Computed values

Ruddlesden–Popper Sr2FeO3F by r²SCAN+U+rVV10 -> calculated lowest direct bandgap 2.82 eV
La3Sn5 (#63) by DFT-r2SCAN -> formation energy from the elements -0.8 eV/atom